SrMg2FeH8 [P-3m1, no. 164] by TASK => calculated VBM–CBM gap 2.5 eV
ordered Mg0.25Cd0.25Zn0.5O [P3m1, no. 156] by MACE-MPA-0 (machine-learned potential) => elastic stiffness c44 21.98 GPa, ν_VRH 0.374, longitudinal sound velocity v_l (polycrystalline) 5.392 km s⁻¹, transverse acoustic velocity v_T in polycrystalline form 2.419 km s⁻¹, Debye temperature (elastic) 342.1 K